## La2NiRhSn4 (Amm2)
r²SCAN results
electrons per atom (filled shells, Rh 4d): 8.5
band centre from the Fermi level (filled shells, Rh 4d): -2.45 eV
electrons per atom (filled shells, Sn 5s): 1.3
band centre from the Fermi level (filled shells, Sn 5s): -7.76 eV
electrons per atom (filled shells, Sn 5p): 2.7
band centre from the Fermi level (filled shells, Sn 5p): -2.84 eV

## Sc4BiSbTe2 (P2/m)
r2SCAN+rVV10 results
electrons per atom (filled shells, Sc 3d): 1.9
band centre from the Fermi level (filled shells, Sc 3d): -2.76 eV
electrons per atom (filled shells, Bi 6s): 1.7
band centre from the Fermi level (filled shells, Bi 6s): -11.64 eV
electrons per atom (filled shells, Bi 6p): 4.0
band centre from the Fermi level (filled shells, Bi 6p): -3.02 eV

## K2Hg2CdSe4 (C2/m)
r2SCAN+rVV10 results
electrons per atom (filled shells, Se 4p): 5.1
band centre from the valence band top (filled shells, Se 4p): -2.02 eV

## Rb2NaMg2H7 (I4/mmm)
r²SCAN results
electrons per atom (filled shells, Rb 4p): 6.0
band centre from the valence band top (filled shells, Rb 4p): -10.51 eV
electrons per atom (filled shells, H 1s): 1.7
band centre from the valence band top (filled shells, H 1s): -1.65 eV

## LaNiNb2N4 (Cmcm)
r²SCAN results
electrons per atom (filled shells, Nb 4d): 3.2
band centre from the Fermi level (filled shells, Nb 4d): -4.51 eV
electrons per atom (filled shells, N 2p): 4.1
band centre from the Fermi level (filled shells, N 2p): -4.92 eV

## Am2GeMoO8 (I-4)
r²SCAN results
electrons per atom (filled shells, Am 6d): 1.1
band centre from the valence band top (filled shells, Am 6d): -4.82 eV
electrons per atom (filled shells, Am 5f): 6.2
band centre from the valence band top (filled shells, Am 5f): -0.64 eV
electrons per atom (filled shells, Ge 4s): 0.6
band centre from the valence band top (filled shells, Ge 4s): -8.00 eV

## CsAgMnTe3 (P2_1/m)
r2SCAN+rVV10 results
electrons per atom (filled shells, Cs 5p): 6.0
band centre from the Fermi level (filled shells, Cs 5p): -9.12 eV
electrons per atom (filled shells, Ag 4d): 9.9
band centre from the Fermi level (filled shells, Ag 4d): -4.36 eV
electrons per atom (filled shells, Mn 3d): 5.5
band centre from the Fermi level (filled shells, Mn 3d): -3.52 eV

## C12H11FO4S (P-1)
r2SCAN+rVV10 results
electrons per atom (filled shells, S 3p): 2.8
band centre from the valence band top (filled shells, S 3p): -4.92 eV
electrons per atom (filled shells, F 2p): 5.3
band centre from the valence band top (filled shells, F 2p): -5.76 eV

## C24H36F3NO2 (P1)
r2SCAN+rVV10 results
electrons per atom (filled shells, N 2p): 3.5
band centre from the valence band top (filled shells, N 2p): -3.65 eV
electrons per atom (filled shells, F 2p): 5.1
band centre from the valence band top (filled shells, F 2p): -6.49 eV

## PuPd2Si2 (I4/mmm)
r²SCAN results
electrons per atom (filled shells, Si 3p): 2.8
band centre from the Fermi level (filled shells, Si 3p): -3.44 eV

## B2 ThAs
r²SCAN results
electrons per atom (filled shells, Th 6d): 2.7
electrons per atom (filled shells, Th 5f): 0.5
band centre from the Fermi level (filled shells, Th 5f): -1.93 eV
electrons per atom (filled shells, As 4s): 1.5
band centre from the Fermi level (filled shells, As 4s): -10.69 eV
electrons per atom (filled shells, As 4p): 3.6

## BaRhGe (P2_1/c)
r²SCAN results
electrons per atom (filled shells, Ba 5p): 6.0
band centre from the Fermi level (filled shells, Ba 5p): -13.81 eV
electrons per atom (filled shells, Rh 4d): 8.6
band centre from the Fermi level (filled shells, Rh 4d): -2.40 eV
electrons per atom (filled shells, Ge 4s): 1.6
band centre from the Fermi level (filled shells, Ge 4s): -8.66 eV